Simulation summary

Within r²SCAN+rVV10, NH<sub>4</sub>LiPO<sub>3</sub>F (P2<sub>1</sub>/c) is found to have an average Bader volume of Li of 3.0 Å3, an average Bader volume of P of 2.9 Å3, an average Bader volume of O of 16.7 Å3, an average Bader volume of N of 14.8 Å3, an average Bader volume of H of 2.3 Å3 and an average Bader volume of F of 15.0 Å3. Rb2K(CO3)2 (C2/m) was studied in r2SCAN, where its average Bader volume of Rb equals 26.2 Å3, its average Bader volume of K equals 19.4 Å3, its average Bader volume of C equals 3.2 Å3 and its average Bader volume of O equals 17.6 Å3. MoMnNi<sub>6</sub> (P4/mmm) was studied in r2SCAN, where its average Bader volume of Mo equals 12.7 Å3, its average Bader volume of Mn equals 10.3 Å3 and its average Bader volume of Ni equals 11.4 Å3. Within r2SCAN, Ba<sub>2</sub>SbO<sub>2</sub>Se<sub>2</sub> (I4/mmm) is found to have an average Bader volume of Ba of 24.5 Å3, an average Bader volume of Sb of 15.1 Å3, an average Bader volume of O of 14.5 Å3 and an average Bader volume of Se of 34.7 Å3. Within r2SCAN, MnFeAl (I4mm) is found to have an average Bader volume of Mn of 13.9 Å3, an average Bader volume of Fe of 15.9 Å3 and an average Bader volume of Al of 10.0 Å3. TaAl<sub>3</sub> (I4/mmm) was studied in r2SCAN, where its average Bader volume of Ta equals 23.9 Å3 and its average Bader volume of Al equals 12.9 Å3. Within r2SCAN, TbCr<sub>4</sub>Al<sub>8</sub> (I4/mmm) is found to have an average Bader volume of Tb of 17.7 Å3, an average Bader volume of Cr of 16.7 Å3 and an average Bader volume of Al of 15.8 Å3. Cu<sub>2</sub>ZrTeSe<sub>2</sub> (C2/m) was studied in r2SCAN, where its average Bader volume of Cu equals 14.5 Å3, its average Bader volume of Zr equals 14.2 Å3, its average Bader volume of Te equals 33.1 Å3 and its average Bader volume of Se equals 32.4 Å3. Within r2SCAN, LaTaO<sub>4</sub> (Pbca) is found to have an average Bader volume of La of 18.9 Å3, an average Bader volume of Ta of 8.9 Å3 and an average Bader volume of O of 13.8 Å3. MgZr<sub>12</sub>Al<sub>3</sub> (P4/mmm) was studied in r2SCAN, where its average Bader volume of Mg equals 6.6 Å3, its average Bader volume of Zr equals 21.7 Å3 and its average Bader volume of Al equals 24.6 Å3. La<sub>2</sub>PdAu<sub>3</sub>Ge<sub>4</sub> (P4mm) was studied in r2SCAN, where its average Bader volume of La equals 22.2 Å3, its average Bader volume of Pd equals 20.6 Å3, its average Bader volume of Au equals 23.3 Å3 and its average Bader volume of Ge equals 17.9 Å3. Mg4AgZn2 (R-3m) was studied in r2SCAN, where its average Bader volume of Mg equals 7.8 Å3, its average Bader volume of Ag equals 30.3 Å3 and its average Bader volume of Zn equals 37.1 Å3. Within r2SCAN, MgPd<sub>6</sub>In<sub>8</sub> (R-3) is found to have an average Bader volume of Mg of 6.2 Å3, an average Bader volume of Pd of 21.1 Å3 and an average Bader volume of In of 20.4 Å3. Within r²SCAN+rVV10, K<sub>3</sub>Sn<sub>2</sub>Br<sub>7</sub> (I4/mmm) is found to have an average Bader volume of K of 26.3 Å3, an average Bader volume of Sn of 21.6 Å3 and an average Bader volume of Br of 45.0 Å3. RbKAsCl<sub>6</sub> (P312) was studied in r²SCAN+rVV10, where its average Bader volume of Rb equals 29.3 Å3, its average Bader volume of K equals 21.2 Å3, its average Bader volume of As equals 11.8 Å3 and its average Bader volume of Cl equals 34.1 Å3. Within r2SCAN, Sr<sub>2</sub>Ag<sub>2</sub>RuO<sub>6</sub> (C2/m) is found to have an average Bader volume of Ag of 27.4 Å3, an average Bader volume of Sr of 17.7 Å3, an average Bader volume of Ru of 9.5 Å3 and an average Bader volume of O of 15.3 Å3. Within r2SCAN, BaLa<sub>2</sub>YRu (P4/mmm) is found to have an average Bader volume of Ba of 37.7 Å3, an average Bader volume of La of 35.2 Å3, an average Bader volume of Y of 34.0 Å3 and an average Bader volume of Ru of 39.3 Å3. Within r2SCAN, Tl<sub>3</sub>Al<sub>2</sub>(PO<sub>4</sub>)<sub>3</sub> (Pnma) is found to have an average Bader volume of Tl of 28.8 Å3, an average Bader volume of Al of 3.3 Å3, an average Bader volume of P of 2.7 Å3 and an average Bader volume of O of 15.3 Å3. CsC<sub>4</sub>O<sub>3</sub>N<sub>2</sub>H<sub>4</sub>I (P-1) was studied in r2SCAN, where its average Bader volume of Cs equals 38.7 Å3, its average Bader volume of C equals 5.9 Å3, its average Bader volume of O equals 19.5 Å3, its average Bader volume of N equals 14.8 Å3, its average Bader volume of H equals 4.3 Å3 and its average Bader volume of I equals 57.7 Å3. PaUAs<sub>4</sub> (P4mm) was studied in r2SCAN, where its average Bader volume of Pa equals 19.8 Å3, its average Bader volume of U equals 20.1 Å3 and its average Bader volume of As equals 23.0 Å3. Within r2SCAN, HfSe (I4<sub>1</sub>md) is found to have an average Bader volume of Hf of 16.0 Å3 and an average Bader volume of Se of 22.7 Å3. ZrCoGe (P4/nmm) was studied in r2SCAN, where its average Bader volume of Zr equals 14.9 Å3, its average Bader volume of Co equals 12.5 Å3 and its average Bader volume of Ge equals 20.4 Å3. Within r2SCAN, Nb<sub>6</sub>Mo<sub>3</sub>Ru (P2<sub>1</sub>/m) is found to have an average Bader volume of Nb of 15.4 Å3, an average Bader volume of Mo of 18.4 Å3 and an average Bader volume of Ru of 19.8 Å3. CsHICl (Pm) was studied in r²SCAN+rVV10, where its average Bader volume of Cs equals 39.6 Å3, its average Bader volume of H equals 3.9 Å3, its average Bader volume of I equals 57.2 Å3 and its average Bader volume of Cl equals 35.5 Å3. Co<sub>5</sub>Ga<sub>6</sub> (Immm) was studied in r2SCAN, where its average Bader volume of Co equals 12.2 Å3 and its average Bader volume of Ga equals 12.6 Å3. Within r2SCAN, CuMnSbS<sub>4</sub> (Imma) is found to have an average Bader volume of Cu of 14.2 Å3, an average Bader volume of Mn of 10.6 Å3, an average Bader volume of Sb of 16.7 Å3 and an average Bader volume of S of 24.0 Å3. Within r²SCAN+U, Na2CePuBr8 (P2/m) is found to have an average Bader volume of Na of 10.1 Å3, an average Bader volume of Ce of 21.3 Å3, an average Bader volume of Pu of 21.8 Å3 and an average Bader volume of Br of 43.3 Å3. Within r²SCAN+rVV10, Cs3RbK4I8 (R-3m) is found to have an average Bader volume of Cs of 41.3 Å3, an average Bader volume of Rb of 31.8 Å3, an average Bader volume of K of 23.5 Å3 and an average Bader volume of I of 63.8 Å3. Within r2SCAN, Ti5MoNi4 (P4/mmm) is found to have an average Bader volume of Ti of 10.3 Å3, an average Bader volume of Mo of 19.9 Å3 and an average Bader volume of Ni of 16.9 Å3. Within r2SCAN, Y<sub>3</sub>Cu<sub>3</sub>Ga<sub>8</sub> (Immm) is found to have an average Bader volume of Y of 15.7 Å3, an average Bader volume of Cu of 15.1 Å3 and an average Bader volume of Ga of 18.8 Å3. Within r²SCAN+rVV10, Rb<sub>5</sub>AsSe<sub>4</sub>Cl<sub>2</sub> (Amm2) is found to have an average Bader volume of Rb of 29.2 Å3, an average Bader volume of As of 17.7 Å3, an average Bader volume of Se of 42.0 Å3 and an average Bader volume of Cl of 38.5 Å3. Sr2BiFeO6 (I4/m) was studied in r²SCAN+U, where its average Bader volume of Sr equals 16.3 Å3, its average Bader volume of Bi equals 12.0 Å3, its average Bader volume of Fe equals 7.4 Å3 and its average Bader volume of O equals 13.4 Å3.